Within HSE06, Fe on Si's site in diamond cubic Si in Fd-3m (in its lowest form at each charge) is found to have a change in defect formation energy at -1.5% volumetric strain under hydrostatic deformation, charge state -1, Fermi level at the VBM of 28 meV, a change in defect formation energy at +1.5% volumetric strain under hydrostatic deformation, charge state -1, Fermi level at the VBM of -31 meV, a change in defect formation energy at -2% biaxial strain in the (001) plane, most favorable orientation, charge state -1, Fermi level at the VBM of -75 meV, a change in defect formation energy at +2% biaxial strain in the (001) plane, most favorable orientation, charge state -1, Fermi level at the VBM of -240 meV, a strain-induced shift in formation energy for the lowest-energy defect orientation, uniaxial stress along [110], -1% strain, q = -1, EF = E_VBM of -67 meV and a strain-induced shift in formation energy for the lowest-energy defect orientation, uniaxial stress along [110], +1% strain, q = -1, EF = E_VBM of -55 meV. The tin-nitrogen pair (Sn_{Ga}–N_{O}) in InGaZnO4 in P2/m (cation-ordered cell, minimum-energy defect configuration for every charge state) was studied in HSE06 (remark: the supercell may bias an open shell's anisotropy; not checked against measurements), where its change in defect formation energy at -1.5% volumetric strain under hydrostatic deformation, charge state +1, Fermi level at the VBM equals 193 meV, its change in defect formation energy at +1.5% volumetric strain under hydrostatic deformation, charge state +1, Fermi level at the VBM equals -187 meV, its formation energy at -2% (001) biaxial strain relative to the unstrained crystal, charge state +1, Fermi level at the valence band maximum equals -2 meV, its formation energy at +2% (001) biaxial strain relative to the unstrained crystal, charge state +1, Fermi level at the valence band maximum equals 56 meV, its formation energy change ΔE_form at the VBM for defect charge +1 (uniaxial stress ∥ [100], -1% strain) equals 1 meV and its formation energy change ΔE_form at the VBM for defect charge +1 (uniaxial stress ∥ [100], +1% strain) equals 0 meV.